Computed values

| Formula | System | Method | Remark | Dissociation energy at 0 K [eV] |
|---|---|---|---|---|
| the gas-phase dissociation Sc(OMe)3 → Sc(OMe)2 + OCH3 | - | CCSD(T)//ωB97X-D3(BJ) | not checked against measurements | 5.02 |
| the gas-phase dissociation Sc(NH2)(OEt)2 → Sc(OEt)2 + NH2 | - | CCSD(T)//ωB97X-D3(BJ) | not checked against measurements | 4.29 |
| the gas-phase dissociation Pt(CO)3(py) → Pt(CO)3 + pyridine | py: pyridine | ωB97M-V//ωB97X-D3(BJ) | not checked against measurements | 0.29 |
| gas-phase dissociation AlMe3(PMe3) → AlMe3 + PMe3 | - | CCSD(T)//ωB97X-D3(BJ) | not checked against measurements | 0.92 |
| the gas-phase dissociation MgCp(SiMe3) → MgCp + SiMe3 | - | PBE0-D3(BJ)//ωB97X-D3(BJ) | not checked against measurements | 2.35 |
| gas-phase dissociation Ti(NHMe)(NMe2)3 → Ti(NHMe)(NMe2)2 + NMe2 | - | PBE0-D3(BJ)//ωB97X-D3(BJ) | not checked against measurements | 3.22 |
| gas-phase dissociation BCl2(hfac) → BCl(hfac) + Cl | hfac: hexafluoroacetylacetonato | ωB97M-V//ωB97X-D3(BJ) | not checked against measurements | 2.61 |
| removal of H₂O from gaseous TiCl₄(OH₂) to leave TiCl₄ | - | CCSD(T)//ωB97X-D3(BJ) | not checked against measurements; some of this molecule's thresholds have a large triples correction | 0.30 |
| gas-phase dissociation NbCl5(PMe3) → NbCl5 + PMe3 | - | PBE0-D3(BJ)//ωB97X-D3(BJ) | not checked against measurements | 1.40 |
| the gas-phase dissociation SnMe2(CF3) → SnMe(CF3) + CH3 | - | CCSD(T)//ωB97X-D3(BJ) | not checked against measurements | 1.57 |
| gas-phase dissociation SiCl4(NHMe2) → SiCl3(NHMe2) + Cl | - | CCSD(T)//ωB97X-D3(BJ) | not checked against measurements | 4.25 |
| the gas-phase dissociation MoF5(NiPr2) → MoF4(NiPr2) + F | - | r2SCAN-D4//ωB97X-D3(BJ) | not checked against measurements | 3.76 |
| gas-phase dissociation Y(iPr)Cl2 → Y(iPr)Cl + Cl | - | r2SCAN-D4//ωB97X-D3(BJ) | not checked against measurements | 5.37 |
| gas-phase dissociation W(CO)5(thf) → W(CO)4(thf) + CO | thf: tetrahydrofuran | ωB97M-V//ωB97X-D3(BJ) | not checked against measurements | 1.54 |
| gas-phase dissociation S(NEtMe)2 → S(NEtMe) + NEtMe | - | r2SCAN-D4//ωB97X-D3(BJ) | not checked against measurements | 1.73 |
| gas-phase dissociation AlMe2(dmp) → AlMe2 + dmp | dmp: 3-dimethylaminopropyl | CCSD(T)//ωB97X-D3(BJ) | not checked against measurements | 4.47 |
| the gas-phase dissociation TePhCl → TeCl + Ph | - | PBE0-D3(BJ)//ωB97X-D3(BJ) | not checked against measurements | 2.67 |
| gas-phase dissociation MoCpCl2 → MoCpCl + Cl | - | CCSD(T)//ωB97X-D3(BJ) | not checked against measurements | 3.83 |
| gas-phase dissociation PMe2(OiPr) → PMe(OiPr) + CH3 | - | B2GP-PLYP-D3(BJ)//ωB97X-D3(BJ) | not checked against measurements | 2.92 |
| gas-phase dissociation MgCp(NHtBu) → MgCp + NHtBu | - | ωB97M-V//ωB97X-D3(BJ) | not checked against measurements | 3.40 |
| gas-phase dissociation ScEt2(OH) → ScEt2 + OH | - | CCSD(T)//ωB97X-D3(BJ) | not checked against measurements | 5.87 |
| gas-phase dissociation PdCp2 → PdCp + Cp | - | B2GP-PLYP-D3(BJ)//ωB97X-D3(BJ) | not checked against measurements; a ground state's spin is unsure; a structure keeps a stray imaginary mode | 2.67 |